Simulation summary

According to DFT (r2SCAN), the 11 O atoms (those within 4 Å of the defect) at an O vacancy (charge +2; the missing O was bonded to 3 In and 1 Zn; nearest metals In at 2.4 Å, In at 2.6 Å, Zn at 2.8 Å, In at 3.2 Å and Zn at 3.3 Å) in low-density a-InGaZnO4 (ρ = 5.24 g/cm³) (remark: not checked against measurements; a learned potential made the glass; includes a lasting rearrangement of the glass; without the cell's charged background, about 0.2 eV higher per unit of positive charge) has a mean initial-state O 1s core-level shift (CLS) in binding energy vs. the same atoms without the defect of 0.02 eV.